DFT results

We ran DFT (r2SCAN) on an O atom (bonded to 3 In; 3.59 Å from the defect) at an O vacancy holding two H (charge +2; as one H on metal and a hydroxyl; the missing O was bonded to 1 In, 2 Ga and 1 Zn; nearest metals Ga at 1.7 Å, Zn at 2.0 Å, In at 2.2 Å, Ga at 2.9 Å and In at 3.8 Å) in amorphous In-Ga-Zn-O (In:Ga:Zn = 2:1:1) (remark: not checked against measurements; a learned potential made the glass; without the cell's charged background, about 0.2 eV higher per unit of positive charge; with the core hole its sign may differ) and found that its initial-state O 1s core-level binding energy shift relative to the O average in the defect-free film is -0.31 eV and its initial-state ΔBE(O 1s) vs. the same atom without the defect is 0.13 eV.